DFT results

* amorphous 77SiO2–14SrO–9MgO (mol%): r2SCAN with HSE06's shift (remark: a learned potential made the glass) theoretical Tauc gap 6.73 eV, refractive index at 633 nm 1.520
* amorphous Zn50Ge24W20In6 oxide: r2SCAN with HSE06's shift (remark: a learned potential made the glass) theoretical Tauc gap 4.01 eV, refractive index at 633 nm 1.912
* amorphous Si63B37 oxide: r2SCAN with HSE06's shift (remark: a learned potential made the glass) theoretical Tauc gap 8.31 eV, refractive index at 633 nm 1.460
* a-Si0.71B0.29O0.742N0.742: r2SCAN with HSE06's shift (remark: a learned potential made the glass) theoretical Tauc gap 4.73 eV, refractive index at 633 nm 1.743
* a-Ge30Te45Se25: r2SCAN with HSE06's shift (remark: a learned potential made the glass; this method failed a lab check: Tauc gap, between like materials) theoretical Tauc gap 0.741 eV
* a-Hf0.72Si0.28O0.8N0.8: r2SCAN with HSE06's shift (remark: a learned potential made the glass) theoretical Tauc gap 3.56 eV, refractive index at 633 nm 2.292
* amorphous 68.2SiO2–17.6B2O3–14.1BaO (mol%): r2SCAN with HSE06's shift (remark: a learned potential made the glass) theoretical Tauc gap 6.90 eV, refractive index at 633 nm 1.529
* a-Ge36Te64: r2SCAN with HSE06's shift (remark: a learned potential made the glass; this method failed a lab check: Tauc gap, between like materials) theoretical Tauc gap 0.429 eV